DFT results

formula	space group	system	theory	remark	electron effective mass [m_0]
ordered Ta0.5Nb0.5N	Pc	-	LAK	doubtful	0.57
perovskite KZnF3	Pm-3m	+2% uniaxial strain along [001], other dimensions held	DFT (PBE)	-	0.45
GeZrTiO6	P3m1	-	DFT (PBE)	-	1.56
ordered In0.5Sc0.5N	P3m1	-	DFT (PBE)	-	0.21
HfSiC2	P3m1	-	GLLB-SC	doubtful	0.85
Ba2AgSb	Fm-3m	+1% biaxial strain in the (110) plane	DFT (r2SCAN)	-	0.17
ordered Si0.5Ge0.5	P3m1	+2.25% shear strain between [1-100] and [0001]	DFT (LDA)	doubtful: the gap is so narrow that the bands may be inverted	0.23
α-ZrNBr	-	-0.8% biaxial strain in the (001) plane	r2SCAN+D3(BJ)	-	0.52